Within r²SCAN+rVV10, Ag$_2$HgSnTeSe$_3$ (No. 8) is found to have a main component V$_{zz}$ of the EFG tensor at Hg of 12.5 ×10²¹ V/m², an EFG asymmetry (Hg) of 0.55, a magnitude of the Hg quadrupole coupling constant of 117 MHz and a max. NQR freq. (Hg) of 61.5 MHz.